First-principles data

When PbAg2SSe2 [Cmc21, orthorhombic] is calculated with PET-OMAD-S (machine-learned potential) (remark: without LO-TO splitting), the highest-frequency Γ mode without LO–TO splitting is 238 cm-1.
We ran rVV10 on Bi4CaO6Br2 [I4/mmm, tetragonal] (remark: without LO-TO splitting) and found that its highest-frequency Γ mode without LO–TO splitting is 456 cm-1.
When MnCd3S3Se [Amm2, orthorhombic] is calculated with MACE-MPA-0+D3(BJ) (machine-learned potential) (remark: without LO-TO splitting), the highest-frequency Γ mode without LO–TO splitting is 296 cm-1.
When Pt3Ir2 [R-3m, rhombohedral] is calculated with PET-OMat-S (machine-learned potential) (remark: without LO-TO splitting), the highest-frequency Γ mode without LO–TO splitting is 196 cm-1.
When B4N2PAs [Cm] is calculated with MACE-MPA-0 (machine-learned potential) (remark: without LO-TO splitting), the highest-frequency Γ mode without LO–TO splitting is 830 cm-1.
We ran SevenNet-l3i5 (machine-learned potential) on PtNb2 [P4/nmm, tetragonal] (remark: without LO-TO splitting) and found that its highest-frequency Γ mode without LO–TO splitting is 193 cm-1.
When Ru5Ir2Si2Ge2 [P3m1] is calculated with PET-OMat-S (machine-learned potential) (remark: without LO-TO splitting), the highest-frequency Γ mode without LO–TO splitting is 350 cm-1.
We ran DFT-PBEsol on Pb6SiGeO2 [P4/mmm, tetragonal] (remark: without LO-TO splitting) and found that its highest-frequency Γ mode without LO–TO splitting is 365 cm-1.
We ran MACE-MPA-0 (machine-learned potential) on Co3AgNi [Cm, monoclinic] (remark: without LO-TO splitting) and found that its highest-frequency Γ mode without LO–TO splitting is 227 cm-1.
When BaCdBiF [P4/nmm] is calculated with PET-MAD-S 1.6 (machine-learned potential) (remark: without LO-TO splitting), the highest-frequency Γ mode without LO–TO splitting is 213 cm-1.
We ran DFT (LDA) on GeC [P63/mmc] (-3.6% uniaxial strain along [0001]) (remark: without LO-TO splitting) and found that its highest-frequency Γ mode without LO–TO splitting is 894 cm-1.
When C4H4I2CdN2 [C2/c] is calculated with r2SCAN+D3(BJ) (remark: without LO-TO splitting), the highest-frequency Γ mode without LO–TO splitting is 3213 cm-1.